r²SCAN+rVV10 gives the band of the Si-O stretch of O bonded to C and Si (mixed with the O-C stretch of CH3 bonded to O; motion of the slab's own bonds; 8 modes per cell) on α-cristobalite SiO₂(101) at a coverage of 4.9 OCH₃ nm⁻² (1.6 nm² per periodic cell) (remark: such values missed their lab check in r2SCAN+rVV10; less sure, as it couples to atoms that were held) a harmonic wavenumber of the lowest mode in the band of 821 1/cm, a highest harmonic frequency in the band of 850 1/cm, an ω_harm for an E-field along the surface normal of 850 1/cm and a ν̃_harm for in-plane polarised light of 828 1/cm. optB88-vdW on rev-vdW-DF2 geometries gives an ordered monolayer of the phosphonic acid C6H7O3P (R-PO(OH)2 → RPO3H* + ½ H2, R = phenyl) on bare TiC(100) (3.06 molecules per nm², 2 per cell) (remark: not checked against measurements; noisy by about 0.05 eV) a surface work function prior to functionalisation of 4.70 eV. RPBE at r²SCAN's lattice predicts that Be on Ga's site next to a vacancy of As in CuAu-I ordered InGaAs2 (P-4m2) (In and Ga in alternate (001) planes (the real alloy is mostly random), charge +2, Cs symmetry) has a mean bond length d_Be–As from the defect Be to its 3 nearest As atoms (64-atom host supercell, 1×1×1 k-mesh) of 2.210 angstrom. HSE06 on r²SCAN geometries predicts that an O atom (bonded to 2 In and 2 Zn; 3.40 Å from the defect) at an O vacancy holding two H (charge +2; as one H on metal and a hydroxyl; the missing O was bonded to 3 In and 1 Zn; nearest metals Zn at 1.9 Å, In at 2.1 Å, In at 2.2 Å, Ga at 3.7 Å and In at 3.8 Å) in amorphous InGaZnO_x (In/Ga/Zn molar ratio 2/1/2) (remark: such values missed their lab check; a learned potential made the glass) has a C_Q(¹⁷O) of 1.19 MHz.